Calculated properties

1. a parallel bilayer of GaSe-type AlSe on PtSe2 in AbC CaaC stacking, sites lettered from the bottom, anions in capitals, strained to a common lattice: HSE06-D3(BJ) on r2SCAN+rVV10 geometries (remark: not checked against measurements) Δφ (electrostatic potential in vacuum, above minus below) 63.5 mV
2. amorphous In-Ga-Zn oxide (In:Ga:Zn = 1:3:2), Ga atom (bonded to 5 O at 1.87 to 2.02 Å), defect-free, quenched sample 8: r2SCAN with semicore states (remark: such values missed their lab check; a learned potential made the glass) quadrupole interaction constant C_Q of the ⁷¹Ga nucleus 10.6 MHz
3. clean Ru(0001) surface, band of the O-C stretch of CH3 bonded to O (one mode per cell) at the reacting site before the step OMe* → O* + CH3* (earlier: OMe is adsorbed alone), 1.0 nm² cell: rev-vdW-DF2 (remark: such values missed their lab check in r2SCAN+rVV10) band position (harmonic approximation) 971 cm-1
4. OsSi (No. 221), isolated [111] wire in vacuum, 0.44 nm in diameter,, 6 atoms per repeat, as Os3Si3: RPBE on rescaled r2SCAN geometries largest local magnetic moment on any atom 0.83 Bohr magnetons, lowest site magnetic moment (largest moment taken as positive) -0.04 Bohr magnetons, sum of local magnetic moments per 6-atom cell 2.35 Bohr magnetons
5. Ta(110) with 3.3 F per nm² on its terrace, etch step *TaF3 + *F → TaF4(g) (the Ta is an adatom, and takes F from the terrace), 1.23 nm² cell: rev-vdW-DF2//r2SCAN+rVV10 (remark: not checked against measurements; the open-shell product is less sure) desorption energy of the product molecule 3.20 eV, desorption energy of the gas-phase product from its most stable adsorbed configuration found 3.43 eV
6. the reaction SiCl4* → SiCl3* + Cl* on Si-terminated CoSi2(111) precovered with 3.4 acac per nm², 1.49 nm² cell, acac: acetylacetonate: harmonic transition-state theory on optB88-vdW//rev-vdW-DF2 (remark: the same calculation in rev-vdW-DF2 missed its lab check on clean surfaces' barriers; the layer has a lower arrangement that the search missed; the barrier may be too high, as the path starts above the reactants' lowest state; the surface itself rearranges; counts from the reactant's rearranged layer; the top may be too high, as its layer is in a higher form than the reactant's; the barrier may be too low, as DFT didn't follow the whole path; may be too fast, as any rise to the separated fragments isn't counted) log10 of the reactive sticking coefficient at 300 °C, neglecting site blocking by the layer -3.5
7. rutile-phase GeO$_{2}$(110), bare, recoil ejection of Ge from the surface, kick along the outward normal to the Ge atom, which has 6 Ge-O bonds to the surface and lies 1.09 Å below the highest atom, 1.07 nm² cell at 0 K: r2SCAN+rVV10 on r2SCAN geometries (remark: not checked against measurements) E$_{removal}$ (neutral Ge to infinite separation, unrelaxed) 15.95 eV
8. amorphous Ga-Zn oxide (Ga:Zn = 5:1), O atom (neighbours Ga at 1.88 Å (which has 5 O), Ga at 1.88 Å (4 O), Ga at 1.97 Å (5 O)), defect-free, quenched sample 1, 1 eV broadening, energy scale calibrated to ZnO's measured peak: LAK with a full core hole on r2SCAN geometries (remark: not checked against measurements; a learned potential made the glass) peak absorption cross section at the oxygen K edge (1st peak out of 3) 1.46 Mb, σ$_{peak}$ (O K-edge, 2nd of 3 peaks) 0.96 Mb, peak absorption cross section σ$_{peak}$ at the oxygen K edge (3rd peak out of 3) 0.53 Mb
9. loss of one I atom from adsorbed SiI$_{3}$N(CH$_{3}$)$_{2}$ to the surface, forming SiI$_{2}$N(CH$_{3}$)$_{2}$* and I*, on Si-terminated Mo$_{5}$Si$_{3}$(110): r2SCAN+rVV10//rev-vdW-DF2 (remark: not checked against measurements) reaction energy with each species adsorbed separately -1.94 eV
10. diamond cubic Si (Fd-3m), B on Si's site next to Se on Si's site, in its lowest form at each charge: DD-r2SCAN (+/0) defect level above the top of the valence band 0.77 eV, rate of change with pressure of E$_{T}$ − E$_{V}$ for the (+1/0) level -5 meV/GPa, pressure coefficient of the (+1/0) transition level relative to the conduction band, as depth below the CBM -12 meV/GPa
11. bare (10$\bar{1}$0) surface of GaN, ordered monolayer of the thiol C10H5F17S (R-SH → RS* + H*, R = 1H,1H,2H,2H-perfluorodecyl, H* on a surface anion), 3.04 molecules per nm², 1 per cell: BEEF-vdW on rev-vdW-DF2 geometries (remark: not checked against measurements) ΔE$_{rxn}$ per molecule (vs uncoated surface + gas, negative if favourable) -3.39 eV
12. HfO$_{2}$/SiO$_{2}$ (IL)/Si(001), Si atom (bonded to 1 O at 1.68 Å and 3 Si at 2.39 to 2.54 Å; 1.3 Å from the defect's centre; 0.4 Å into the Si from the Si/SiO2 interface at the channel's lower face) at an O vacancy (charge 0; 0.2 Å into the Si from the Si/SiO2 interface at the channel's lower face) in a stack: PBEsol ΔSCF on HSE06 geometries (remark: atoms' shifts narrowly missed their lab check; one small model of the interface; the frozen core made Si's shifts 12% too large in test molecules) Si 2p binding energy shift with respect to the average in the interior of defect-free silicon 1.17 eV, ΔE$_{init}$(Si 2p) relative to the mean binding energy inside the defect-free Si 0.96 eV, Si 2p XPS shift, screening part (ref. average peak position inside defect-free silicon) 0.21 eV